AgPtPS$_2$ (P2$_1$/c, #14) by r²SCAN → effective mass of electrons 0.62 m₀
MgSiAsP (I2$_1$2$_1$2$_1$, #24), carriers: electrons by HSE06 with spin-orbit coupling where it matters, over all directions → effective mass of electrons 0.35 m₀
NdCuS$_2$ (P2$_1$/c, #14) by r²SCAN, without spin-orbit coupling, over all directions → effective mass of electrons 0.48 m₀
magnesium orthostannate (Pbam, #55) by HSE06 with spin-orbit coupling where it matters, over all directions → effective mass of electrons 0.33 m₀
beta-lead(II) oxide by r²SCAN, over all directions → effective mass of electrons 0.34 m₀
Sr3PdSb2 (Pnma), carriers: electrons by HSE06 with spin-orbit coupling where it matters, over all directions → effective mass of electrons 0.64 m₀
Ge$_6$SiO$_8$ (F-43m, #216) by HSE06 with spin-orbit coupling where it matters, over all directions → effective mass of electrons 0.60 m₀
SrAl4O7 (C2/c) by r²SCAN → effective mass of electrons 0.44 m₀
potassium tetraselenoantimonate (R3c, #161) by r²SCAN, without spin-orbit coupling, over all directions → effective mass of electrons 0.86 m₀
Sr$_2$GaSbO$_6$ (C2/m, #12) by r²SCAN+rVV10 → effective mass of electrons 0.32 m₀
2H-CuAlO2 (P63/mmc) by r²SCAN, without spin-orbit coupling, over all directions → effective mass of electrons 0.75 m₀
Ba3TiO5 (I4/mcm) by r²SCAN, without spin-orbit coupling, over all directions → effective mass of electrons 1.53 m₀
beta-strontium cyanamide by HSE06 with spin-orbit coupling where it matters, over all directions → effective mass of electrons 0.59 m₀
NaScP$_2$S$_6$ (P-31c, #163) by r²SCAN → effective mass of electrons 3.64 m₀
TlScS$_2$ (P6$_3$/mmc, #194) by r²SCAN, without spin-orbit coupling, over all directions → effective mass of electrons 1.13 m₀
ordered Mg$_{0.25}$Cd$_{0.25}$Zn$_{0.5}$S (I-42m, #121) by r²SCAN+rVV10 → effective mass of electrons 0.22 m₀
ordered Ge$_{0.5}$Si$_{0.5}$S$_2$ (I-4, #82) by r²SCAN → effective mass of electrons 1.13 m₀
AlGeTe$_3$ (P-31m, #162), carriers: electrons by HSE06 with spin-orbit coupling where it matters, over all directions → effective mass of electrons 0.45 m₀
calcium orthostannate (Pbam, #55) by r²SCAN → effective mass of electrons 0.40 m₀
ordered MgGe$_{0.5}$Si$_{0.5}$N$_2$ (Pc, #7) by HSE06 with spin-orbit coupling where it matters, over all directions → effective mass of electrons 0.32 m₀
strontium pyroantimonate (Imma, #74) by HSE06 with spin-orbit coupling where it matters, over all directions → effective mass of electrons 0.34 m₀
PrLuO3 (Pnma) by HSE06 with spin-orbit coupling where it matters, over all directions (remark: without spin-orbit coupling) → effective mass of electrons 0.68 m₀
ilmenite-type zinc metastannate (R-3, #148) by r²SCAN+rVV10 → effective mass of electrons 0.23 m₀
Ag2InGaTe2Se2 (C2) by r²SCAN, without spin-orbit coupling, over all directions → effective mass of electrons 0.09 m₀